DFT results

Yb3Ge5 in P-62m by DFT-r2SCAN -> shear modulus 47 GPa, Young's modulus 112 GPa
cubic Co2InGe (cobalt indium germanide) in Fm-3m, #225 by DFT-r2SCAN -> energy of the cheapest swap of two unlike atoms -0.76 eV
tetragonal Mg-Ta-Pt compound MgTaPt6 in P4/mmm, #123 by DFT-r2SCAN -> energy of formation -0.8 eV per atom
β-aluminium titanate by r2SCAN+rVV10 -> mean electron mass 2.89 electron masses
hexagonal Zr2S (zirconium sulfide) in P63/mmc, #194 by DFT-r2SCAN -> energy of formation -1.2 eV per atom
zinc-blende beryllium sulphide in F-43m, #216 by HSE06 with spin-orbit coupling where it matters, at 300 K -> density-of-states mass of the holes in HSE06 1.38 mₑ
cubic Ni2NbSb (nickel niobium antimonide) in Fm-3m, #225 by DFT-r2SCAN -> density 9.44 g/cm³, energy above competing phases 293 meV/atom, cohesive energy 4.62 eV/atom, states at Fermi level 0.68 per eV per atom
Ba3Au3Zn in Imm2 by DFT-r2SCAN -> net moment 0.0 μB per atom
orthorhombic Y4BS3 in Cmmm, #65 by r2SCAN+rVV10 -> bulk modulus 93 GPa
orthorhombic RuSb (ruthenium antimonide) in Pnma, #62 by DFT-PBEsol -> bulk modulus 165 GPa
orthorhombic CuAsTe in Pnma, #62, (0 1 0)-oriented surface by DFT-PBEsol -> work function 4.8 eV
HfZr2C3 in P-3m1 by DFT (LDA) -> shear modulus 183 GPa, Young's modulus 442 GPa
orthorhombic KAlSb4 (potassium aluminum antimonide) in Pnma, #62, temperature: 300, doping: 20 by r2SCAN with spin-orbit coupling -> conductivity mass with 10²⁰ electrons per cm³ at 300 K 0.24 mₑ, peak power factor with electrons at 300 K for 10 fs 4.4 μW/(cm K²), peak power factor with electrons at 300 K for 10 fs along the best axis 8.8 μW/(cm K²), conductivity mass with 10²⁰ holes per cm³ at 300 K 0.45 mₑ, peak power factor with holes at 300 K for 10 fs 3.3 μW/(cm K²), peak power factor with holes at 300 K for 10 fs along the best axis 6.4 μW/(cm K²)
trigonal Mg5CdS6 (magnesium cadmium sulfide) in P31m, #157 by DFT-r2SCAN -> energy of formation -1.5 eV per atom
hexagonal TaBeB (tantalum beryllium boride) in P-6m2, #187, (11-22)-oriented surface by DFT-r2SCAN -> surface energy 3.8 J/m²
tetragonal LiGaSnSe4 (lithium gallium tin selenide) in I-4, #82 by r2SCAN with spin-orbit coupling -> spin splitting at the valence edge in r2SCAN 31 meV, spin splitting at the conduction edge in r2SCAN 0.000 meV, linear coefficient of the conduction edge's spin splitting in r2SCAN 0.04 eV Å, share of Rashba's pattern in the conduction edge's spins in r2SCAN 0.00 %, valley splitting of the valence edge in r2SCAN 0.000 meV